Calculated properties

Crystal, Case, Functional, Remark, Average ECN of Ca, ⟨d_bond⟩ of Ca [Å], Average Bader charge of Ca [e], Smallest separation between calcium and a vacant oxygen site [Å], Average change in the vectors between bonded atoms far from any dopant [Å]
"substrate-free ZrO2 film with a thickness of 6 cation layers, cut parallel to the (100) plane of the polar Pca21 crystal", "polar axis [001], bare (1×2) slab, 1 Ca on Zr sites and 1 oxygen vacancy per 51 Å², dopants in the topmost cation layer", r²SCAN+rVV10, not checked against measurements; the doped film is only metastable, 3.8, 2.261, 1.60, 2.52, 0.06